First-principles data

compound; symmetry; functional; ΔHf [eV per atom]; experiment
Rb2CoO4; Pnma, orthorhombic; r2SCAN+U; -1.10; -
ramsdellite titanium dioxide; Pnma, orthorhombic; DFT (r2SCAN); -3.27; TiO2 (phase not stated): formation enthalpy = -939.7 kJ/mol (298.15 K)
yttrium sulfide; R-3c, rhombohedral; r2SCAN+rVV10; -2.40; Y2S3 (P21/m): formation enthalpy = -1180 kJ/mol (298 K)
rock-salt neodymium monotelluride; -; r2SCAN+rVV10; -1.69; formation enthalpy = -72 kcal/mol (298 K)
LaHfTaO6; Pna2_1, orthorhombic; r2SCANh; -3.64; -
KCu2ScB2S6; P6_3/m, hexagonal; hybrid DFT (HSE06); -0.94; -
LiGaAl2SnAs4; R3m, rhombohedral; DFT (r2SCAN); -0.50; -
PtAu4H; R-3m; r2SCAN+D4; 0.03; -
CaNiCo2O6; P6_3/m, hexagonal; DFT (r2SCAN); -1.69; -
Ca2YSi5; Amm2, orthorhombic; r2SCAN+rVV10; -0.54; -
α-NaFeO2-type SrHfN2; R-3m; hybrid DFT (HSE06); -1.43; -
ScZrTa2N4; P-3m1, trigonal; DFT (r2SCAN); -1.68; -
LiNbGa2; P4/mmm, tetragonal; DFT (r2SCAN); -0.34; -
cobalt dioxide; Pnnm, orthorhombic; r2SCAN+U; -0.89; -
Be5Si2N6; Cm, monoclinic; hybrid DFT (HSE06); -1.21; -
V3O4; I-43m, cubic; DFT (r2SCAN); -2.46; -